Compound & Space group & System & Method & Computed E_gap [eV] \\
\hline
trigonal Ga7AlTe2Se6 & P3m1, trigonal & +1% uniaxial strain along [1-100] & LDA & 0.54 \\
tetragonal Ti2TaVN2 & P4mm, tetragonal & - & GGA-PBEsol & 0.00 \\
orthorhombic VAu2 & Cmcm, orthorhombic & - & HSE06 & 0.00 \\
orthorhombic Ga2Al3As4Sb & Imm2, orthorhombic & - & r²SCAN & 1.16 \\